DFT results

Crystal, Space group, Case, Theory, Remark, Result
o-HfO₂, "Pca2₁, no. 29", "point defect Mg_{Hf}, overall spin moment 1 μB when the defect charge is +1, 0 μB when it is 0, metastable arrangement when it is 0", DD-r2SCAN, the same atoms are lower as another defect; such values missed their lab check, vertical emission energy if radiative (electron capture at charge +1) 4.01 eV; vertical photoionization energy (electron release from charge 0) 6.81 eV; vertical emission energy if radiative (hole capture at charge 0) 0.07 eV; vertical photoionization energy (hole release from charge +1) 2.87 eV
wurtzite GaN, "P6₃mc, no. 186", "Li_{Ga}–S_{N} center, total spin moment of 2 μB in the +1 charge state and 1 μB in the 0 charge state", DFT (r2SCAN), one charge would lose its carrier to a band; such energies were too low in their lab check, vertical emission energy if radiative (electron capture at charge +1) 2.04 eV; vertical photoionization energy (hole release from charge +1) 0.32 eV
4H-SiC, -, "C_{Si}–v_{Si} center, Si(h)–Si(h) pair, M = 1 μB (q = +1), M = 0 μB (q = 0)", DD-r2SCAN, the same atoms are lower as another defect; may be a broken-symmetry spin state; the spin is unsure; such values missed their lab check, vertical emission energy if radiative (electron capture at charge +1) 2.10 eV; vertical photoionization energy (hole release from charge +1) 1.40 eV
BN, "F4̄3m, no. 216", "point defect Hᵢ, overall spin moment 1 μB when the defect charge is 0, 0 μB when it is -1, metastable arrangement when it is 0", DFT (r2SCAN), such energies were too low in their lab check, vertical emission energy if radiative (electron capture at charge 0) 0.76 eV; vertical photoionization energy (electron release from charge -1) 3.48 eV; vertical emission energy if radiative (hole capture at charge -1) 1.52 eV; vertical photoionization energy (hole release from charge 0) 4.23 eV
C, "Fd3̄m, no. 227", "point defect Nᵢ, total spin moment of 1 μB in the 0 charge state and 0 μB in the -1 charge state", hybrid DFT (HSE06), such energies were too low in their lab check, vertical emission energy if radiative (electron capture at charge 0) 1.22 eV; vertical photoionization energy (electron release from charge -1) 1.33 eV; vertical emission energy if radiative (hole capture at charge -1) 3.96 eV; vertical photoionization energy (hole release from charge 0) 4.08 eV
cubic Y₂O₃, -, "point defect Fe_{Y}, Y site in a shell of 6 O, mean radius 2.28 Å, charge states +1 and 0 with net moments of 4 μB and 5 μB respectively", hybrid DFT (HSE06), such energies were too low in their lab check, vertical emission energy if radiative (electron capture at charge +1) 3.36 eV
zinc-blende GaAs, F-43m, "interstitial Mo, net spin 2 μB at charge +2 and 1 μB at charge +1", DFT (r2SCAN), such energies were too low in their lab check, vertical emission energy if radiative (electron capture at charge +2) 0.62 eV; vertical photoionization energy (electron release from charge +1) 0.91 eV; vertical photoionization energy (hole release from charge +2) 0.34 eV
alpha-Al2O3, R-3c, "Tc on Al's site, net spin 2 μB at charge +2 and 3 μB at charge +1", hybrid DFT (HSE06), such energies were too low in their lab check, vertical emission energy if radiative (electron capture at charge +2) 5.88 eV; vertical photoionization energy (hole release from charge +2) 2.23 eV
monoclinic ZrO₂, "P2₁/c, no. 14", "point defect Au_{Zr}, total spin moment of 1 μB in the -4 charge state and 0 μB in the -5 charge state", DFT (r2SCAN), it has rearranged away from the named sites; one charge is never the lowest (negative U); an unsure charge correction; the host also self-traps holes; such energies were too low in their lab check, vertical emission energy if radiative (hole capture at charge -5) 2.12 eV
ZrHfO₄, "Pc, no. 7", "point defect Nᵢ, overall spin moment 0 μB when the defect charge is +5, 1 μB when it is +4, metastable arrangement when it is +4", hybrid DFT (HSE06), one charge is never the lowest (negative U); an unsure charge correction; a lower structure may be missing; such energies were too low in their lab check, vertical emission energy if radiative (electron capture at charge +5) 0.54 eV
alpha-quartz SiO₂, "P3₂21, no. 154", "v_{O}–Hᵢ center, total spin moment of 0 μB in the +3 charge state and 1 μB in the +2 charge state", HISS, one charge is never the lowest (negative U); the pair isn't bound at some charges; an unsure charge correction; such values missed their lab check, vertical emission energy if radiative (electron capture at charge +3) 2.39 eV; vertical photoionization energy (electron release from charge +2) 7.24 eV; vertical emission energy if radiative (hole capture at charge +2) 1.73 eV; vertical photoionization energy (hole release from charge +3) 6.58 eV
cubic In₂O₃, -, "Mg_{In}–v_{In} center, 6-fold O-coordinated In site (mean distance 2.18 Å) and 6-fold O-coordinated In site (mean distance 2.19 Å), total magnetic moment 3 μB for q = +1 and 2 μB for q = 0", DD-r2SCAN, the same atoms are lower as another defect; the host also self-traps holes; such values missed their lab check, vertical emission energy if radiative (hole capture at charge 0) 0.35 eV; vertical photoionization energy (hole release from charge +1) 2.47 eV
zinc blende SiGe, "F4̄3m, no. 216", "P_{Si}–v_{Ge} center, ordered alloy, total magnetic moment 1 μB for q = 0 and 0 μB for q = -1", hybrid DFT (HSE06), the same atoms are lower as another defect; such energies were too low in their lab check, vertical emission energy if radiative (electron capture at charge 0) 0.31 eV; vertical photoionization energy (electron release from charge -1) 0.88 eV; vertical emission energy if radiative (hole capture at charge -1) 0.21 eV; vertical photoionization energy (hole release from charge 0) 0.78 eV
hexagonal La₂O₃, -, "point defect N_{O}, total spin moment of 1 μB in the +2 charge state and 0 μB in the +1 charge state", DFT (r2SCAN), one charge is never the lowest (negative U); such energies were too low in their lab check, vertical emission energy if radiative (electron capture at charge +2) 1.76 eV; vertical photoionization energy (electron release from charge +1) 4.09 eV
β-Ga2O3, C2/m, "Sn on Ga's site next to a vacancy of O, on the Ga site with 6 O neighbours at a mean 2.00 Å and the O site with 4 Ga neighbours at a mean 2.01 Å, net spin 1 μB at charge +2 and 0 μB at charge +1, in a metastable form at charge +2 and +1", DD-r2SCAN, one charge is never the lowest (negative U); the pair isn't bound at some charges; the host also self-traps holes; such values missed their lab check, vertical emission energy if radiative (hole capture at charge +1) 1.89 eV; vertical photoionization energy (hole release from charge +2) 4.53 eV
cassiterite (SnO₂), -, "point defect Cd_{Sn}, total spin moment of 1 μB in the -1 charge state and 0 μB in the -2 charge state", DD-r2SCAN, such values missed their lab check, vertical emission energy if radiative (electron capture at charge -1) 1.57 eV; vertical photoionization energy (electron release from charge -2) 2.90 eV; vertical emission energy if radiative (hole capture at charge -2) 1.08 eV; vertical photoionization energy (hole release from charge -1) 2.42 eV
diamond cubic Si, Fd-3m, "B on Si's site next to Pt on Si's site, net spin 1 μB at charge 0 and 0 μB at charge -1", DFT (r2SCAN), such energies were too low in their lab check, vertical emission energy if radiative (electron capture at charge 0) 0.14 eV; vertical photoionization energy (electron release from charge -1) 0.30 eV; vertical emission energy if radiative (hole capture at charge -1) 0.47 eV; vertical photoionization energy (hole release from charge 0) 0.63 eV
diamond-cubic Ge, "Fd3̄m, no. 227", "point defect Pd_{Ge}, total spin moment of 1 μB in the +1 charge state and 0 μB in the 0 charge state", DD-r2SCAN, the spin is unsure; such values missed their lab check, vertical emission energy if radiative (electron capture at charge +1) 0.55 eV; vertical photoionization energy (hole release from charge +1) 0.15 eV
rock salt MgO, -, "point defect Hg_{Mg}, total spin moment of 2 μB in the +2 charge state and 1 μB in the +1 charge state", HISS, such values missed their lab check, vertical emission energy if radiative (electron capture at charge +2) 5.71 eV; vertical photoionization energy (hole release from charge +2) 2.10 eV
anatase TiO₂, -, "point defect Co_{Ti}, total spin moment of 2 μB in the +1 charge state and 1 μB in the 0 charge state", hybrid DFT (HSE06), the same atoms are lower as another defect; such energies were too low in their lab check, vertical emission energy if radiative (electron capture at charge +1) 1.68 eV
zinc blende CdTe, "F4̄3m, no. 216", "point defect Mo_{Cd}, total spin moment of 2 μB in the +2 charge state and 3 μB in the +1 charge state", hybrid DFT (HSE06), such energies were too low in their lab check, vertical emission energy if radiative (electron capture at charge +2) 0.72 eV; vertical photoionization energy (electron release from charge +1) 1.45 eV; vertical emission energy if radiative (hole capture at charge +1) 0.07 eV; vertical photoionization energy (hole release from charge +2) 0.79 eV
zinc-blende InP, F-43m, "Pd on In's site, net spin 2 μB at charge +1 and 3 μB at charge 0", HISS, the same atoms are lower as another defect; the spin is unsure; such values missed their lab check, vertical emission energy if radiative (electron capture at charge +1) 1.48 eV; vertical photoionization energy (hole release from charge +1) 0.25 eV
w-AlN, -, "point defect Ag_{Al}, total spin moment of 3 μB in the +1 charge state and 2 μB in the 0 charge state", DD-r2SCAN, such values missed their lab check, vertical emission energy if radiative (electron capture at charge +1) 4.60 eV; vertical photoionization energy (electron release from charge 0) 5.63 eV; vertical emission energy if radiative (hole capture at charge 0) 1.02 eV; vertical photoionization energy (hole release from charge +1) 2.05 eV
cubic BAs, -, "point defect Bi_{B}, total spin moment of 1 μB in the +1 charge state and 0 μB in the 0 charge state", hybrid DFT (HSE06), such energies were too low in their lab check, vertical emission energy if radiative (electron capture at charge +1) 0.65 eV; vertical photoionization energy (electron release from charge 0) 0.99 eV; vertical emission energy if radiative (hole capture at charge 0) 0.83 eV; vertical photoionization energy (hole release from charge +1) 1.18 eV
beta-Si₃N₄, "P6₃/m, no. 176", "Ge_{Si}–Hᵢ center, total spin moment of 1 μB in the 0 charge state and 0 μB in the -1 charge state", DFT (r2SCAN), it has rearranged away from the named sites; one charge is never the lowest (negative U); such energies were too low in their lab check, vertical emission energy if radiative (electron capture at charge 0) 2.17 eV; vertical photoionization energy (electron release from charge -1) 4.22 eV; vertical emission energy if radiative (hole capture at charge -1) 0.77 eV; vertical photoionization energy (hole release from charge 0) 2.82 eV
wurtzite ZnO, "P6₃mc, no. 186", "F_{O}–Hᵢ center, total spin moment of 1 μB in the +1 charge state and 0 μB in the 0 charge state", HISS, one charge is never the lowest (negative U); the pair isn't bound at some charges; such values missed their lab check, vertical emission energy if radiative (electron capture at charge +1) 0.23 eV; vertical photoionization energy (electron release from charge 0) 3.32 eV; vertical emission energy if radiative (hole capture at charge 0) 0.14 eV; vertical photoionization energy (hole release from charge +1) 3.23 eV